TS for the gas-phase reaction of SiCl3(CH2CH2CH3) with Si(CH3)(OSiH3)3 to give SiCl2(CH3)(CH2CH2CH3) and SiCl(OSiH3)3, singlet path; second reactant: a molecular model of a methyl; surface modeled: a low-k organosilicate / ωB97X-D3(BJ) / magnitude of the imaginary vibrational frequency: 164 1/cm / Si-Si bond length, additional bond between the reaction partners: 2.97 Å / Si-Si Mayer index, additional bond between the reaction partners: 0.15 / net Hirshfeld charge on the first reactant moiety: -0.13 e
bare Mo(110), reaction Ru(tmm)(CO)3 → C7H5O3Ru* + H* (by C-H scission; Ru(tmm)(CO)3 = tricarbonyl(trimethylenemethane)ruthenium) at a full inhibitor layer of butanal (bound by butanal → C4H7O* + ½ H2; 5.9 per nm²), 1.54 nm² cell / optB88-vdW//r²SCAN+rVV10 (remark: not checked against measurements; a higher saddle may lie on the way; an unconfirmed saddle; the inhibitors move aside, over an unknown barrier) / transition-state energy referenced to the reactants at infinite separation: 2.97 eV / activation barrier relative to the adsorbed state: 3.56 eV / transition-state energy difference between the inhibited and uninhibited surfaces (inhibited − uninhibited, each at its best site): 7.26 eV
zinc-blende Si0.5Ge0.5 in No. 216, native Ge interstitial (Ge_{i}), an ordered alloy, charge +1, spin 1/2, about Cs symmetry, nucleus: Si with 4 Ge at 2.40 to 2.41 Å, 4.62 Å from the atom with the most spin / HSE06 (remark: this charge is never the stable one; the isotropic part lacks core polarization) / ²⁹Si isotropic hf coupling (A_xx + A_yy + A_zz)/3: -68.6 MHz / ²⁹Si anisotropic HFCC A_aniso (A∥ = A_iso + 2A_aniso): -3.19 MHz
antipolar Pbca phase of Hf0.5Zr0.5O2 with 3.12% cation-site Gd and 1.56% anion-site F substitution, stress-free, one quasi-random Zr16Hf15GdO63F cell / r²SCAN+rVV10 / effective coordination number of gadolinium: 7.0 / average bond length l_av of Gd: 2.277 Å / effective coordination number of hafnium: 6.9 / average bond length l_av of Hf: 2.135 Å / effective coordination number of zirconium: 6.8 / average bond length l_av of Zr: 2.150 Å
first transition state in the aqueous cleavage of the Ge-Si bond of Ge(SiH3)(OH)2-SiH3 (a cluster model of SiGe) by water (helped by ethylenediamine), 3 further explicit waters, etchant at 1 mol/L, associative path; at this point: Ge-O forms and H transfer / B3LYP-D4/C-PCM / Ge–Si distance to the leaving group: 2.393 Å / magnitude of the imaginary vibrational frequency: 885 1/cm / forming Ge–O bond distance: 2.324 Å / forming bond–leaving group bond angle: 83 °
OH-terminated amorphous TiO2 (4.1 OH nm⁻²), tetrakis(dimethylamido)hafnium adsorbed on a full inhibitor layer of pyridine (bound by pyridine + H* → C5H6N*; 1.4 per nm²), less one molecule per cell,, 1.46 nm² cell / r²SCAN+rVV10 (remark: one patch of a glass that a learned potential made) / shortest Hf–O distance between the molecule and the surface (Hf in the molecule, O in the surface): 2.26 Å / shortest N–Ti distance between the molecule and the surface (N in the molecule, Ti in the surface): 2.05 Å / vertical position of the precursor's Hf atom relative to the topmost non-hydrogen atom of the unperturbed layer, positive above: 1.1 Å / net Bader charge on the adsorbed molecule: 0.26 e
amorphous SiO2 with 4.1 OH per nm², reaction C2H3O2* + NH3 → AcOH + NH2* at a full inhibitor layer of acetic acid (bound by AcOH + OH* → C2H3O2* + H2O; 3.4 per nm²), 1.45 nm² cell / HSE06-D3(BJ)//r²SCAN+rVV10 (remark: r2SCAN+rVV10 missed its lab check on layers' densities and losses; one patch of a glass that a learned potential made; the slab has a lower form) / reaction energy to the adsorbed products, relative to the separated reactants: -0.12 eV / reaction energy from the separated reactants to the separated products: 0.49 eV / gaseous product desorption energy: 0.61 eV
wurtzite AlN in No. 186, Al vacancy (V_{Al}), net spin 2 μB at charge -1 and 1 μB at charge -2 / DD-r²SCAN + one-dimensional multiphonon theory with HSE06 coupling (remark: from an extrapolated curve; other routes probably dominate; such values missed their lab check badly, and real capture can be far faster) / direct multiphonon hole capture cross-section at 300 K, charge state -2: 6.8e-24 cm²
Nb in Im-3m, free-standing 0.83 nm diameter [110] nanowire, 14 atoms per repeat / RPBE on rescaled r²SCAN geometries (remark: not checked against measurements) / formation energy per atom relative to the parent bulk crystal at 0 K: 1.187 eV atom⁻¹ / effective surface energy γ_eff at 0 K (excess energy per nominal area): 2.14 J m⁻²
gaseous WO(OH)2, name: dihydroxooxotungsten / ωB97X-D3(BJ) / energy of zero-point vibrations: 0.792 eV / smallest harmonic wavenumber: 137 1/cm / maximum harmonic wavenumber ν̃_max: 3935 1/cm
bare Pt(111), one impact of a neutral 14.3 eV Xe atom, incident at 45° from the normal, on a line that passes 1.69 Å from Pt at the top and 0.41 Å from Pt at the top, slab at 0 K, depths below the host's highest atom, negative above it / r²SCAN molecular dynamics (remark: one trajectory, not a mean) / projectile depth at 1.3 fs: -4.26 Å / projectile depth at 16.5 fs: -3.77 Å / projectile depth at 30.6 fs: -3.30 Å / projectile depth at 44.8 fs: -2.84 Å / projectile depth at 59 fs: -2.39 Å / projectile depth at 74.2 fs: -1.98 Å
Ba-doped SrTiO3 perovskite (1 Ba replacing Sr per 4 f.u.), (001) film clamped to the lattice of SrVO3, space group Cmm2 / r²SCAN+rVV10 (remark: not checked against measurements; for one orientation of the dopants) / largest deviation of O from its ideal lattice site: 0.15 Å
reaction Si(OH)3-SiH3 + HCl (Si-Si cleavage, aqueous, Si cluster model), 3 further explicit waters, etchant at 1 mol/L, its parts already together, direct path with no adduct / ωB97M-V/C-PCM//B3LYP-D4 (remark: this method missed its lab check; the change with temperature is unreliable) / log₁₀(k_TST/s⁻¹) per bond (80 °C, [preassociated etchant] = 1 M): -7.1
orthorhombic Pd2Zn in No. 62, r2SCAN structure, axes b < a < c / r²SCAN + Boltzmann transport with a constant mean free path (remark: not checked against measurements) / Δρ_⊥/ρ_0 (orbital, averaged over three axes, Bλ = 100 T·nm): 2.9 % / Δρ_⊥/ρ_0 (orbital, averaged over three axes, Bλ = 1000 T·nm): 49 % / relative resistivity change from orbital motion in a longitudinal magnetic field, averaged over three axes at Bℓ = 100 T nm: 0.88 % / relative resistivity change from orbital motion in a longitudinal magnetic field, averaged over three axes at Bℓ = 1000 T nm: 13 %
reaction CrF3(g) + e⁻ → CrF2(g) + F⁻(g) / ωB97M-V//ωB97X-D3(BJ) (remark: not checked against measurements) / thermochemical threshold E_th(0 K): 1.24 eV
the gas-phase reaction PF5 → PF4 + F / a collision-limit estimate on ωB97M(2)//PBE0-D3(BJ) (remark: not checked against measurements) / upper limit of log10 k∞ (k∞ in s⁻¹) at 200 °C: -41.6 / upper limit of log10 k∞ (k∞ in s⁻¹) at 300 °C: -31.1 / upper limit of log10 k∞ (k∞ in s⁻¹) at 400 °C: -23.8
indium-doped Al0.67Sc0.33N, rocksalt phase, doping level 12.5% of cation sites, stress-free, one quasi-random Al26Sc16In6N48 cell / r²SCAN+rVV10 (remark: this method missed its lab check) / energy difference from the wurtzite phase, E − E_wurtzite: 169.3 meV per formula unit
interstitial hydrogen in amorphous indium gallium zinc oxide (In:Ga:Zn = 10:1:1), 177-atom sample no. 5, Fermi level at the conduction band minimum, against ½H2 / r²SCAN (remark: a learned potential made the glass; not checked against measurements) / ΔE_f of the most stable configuration among the sites, q = +1: -1.71 eV / E_form at the most stable site (q = -1, hydride only for q = -1): 1.17 eV
interstitial hydrogen in amorphous indium gallium zinc oxide (In:Ga:Zn = 5:1:3) / r²SCAN (remark: a learned potential made the glass; not checked against measurements; the RPA puts such levels lower in energy) / s.d. across samples of the charge transition level (CTL) for +1/-1 (each charge at its own lowest-energy site, hydride-only data for charge -1): 0.17 eV
SiFN(CH3)2 on the Si-terminated (10-12) surface of TaSi2 / rev-vdW-DF2 (remark: this method missed its lab check) / E_form relative to CH4, NH3, SiH4, HF and H2 gases: -0.98 eV
DB_Si (Ge2Si back-bond configuration) near the Si0.75Ge0.25(001)/SiO2/HfO2 interface (Si0.75Ge0.25 at the in-plane lattice constant of Si), 0.6 Å into the Si0.75Ge0.25 from interface 4, the lower (001) face of Si0.75Ge0.25 against SiO2 / HSE06 (remark: one site in one model; one charge is only metastable; this method failed its lab check on Si and SiC) / ε(+1/0) − E_VBM, Si0.75Ge0.25: -0.30 eV / trap depth below the Si0.75Ge0.25 conduction band edge, +1/0 transition: 1.22 eV / +1/0 trap level above the valence band edge of amorphous HfO2: 3.20 eV / E_C − E_t (+1/0, a-HfO2): 2.36 eV / +1/0 trap level above the valence band edge of amorphous SiO2: 3.77 eV / E_C − E_t (+1/0, a-SiO2): 3.70 eV
isolated neutral Na–Cs atom pair, lowest electronic state found, head-on collision, by centre-of-mass energy / scalar-relativistic r²SCAN (remark: not checked against measurements; the basis may hold a barely bound electron too tightly) / minimum approach distance at an energy of 3000 eV: 0.351 Å
cubic Al2Pt in No. 225, (100) cleavage, fluorite-type structure, cut between atomic planes 1.47 Å apart, with Pt outermost on one side and Al on the other / PBEsol on rescaled r²SCAN geometries (remark: not checked against measurements) / relaxed work of separation W_sep in the 1×1 surface cell (both surfaces combined): 3.82 J m⁻² / unrelaxed work of separation (both surfaces combined): 3.99 J m⁻² / maximum traction under rigid separation (estimated at the r2SCAN peak-traction opening): 22.9 GPa
HfO2 (polar orthorhombic, No. 29) doped with V on 3.12% of cation sites and N on 1.56% of anion sites, stress-free, one quasi-random Hf31VO63N cell, single domain, axis 1 the long one and 3 along the polarization as counted from fluorite / PBEsol (remark: not checked against measurements) / e33: -1.72 C/m2 / e31: -2.47 C/m2 / e32: -1.94 C/m2 / e15: -0.48 C/m2 / e24: 0.56 C/m2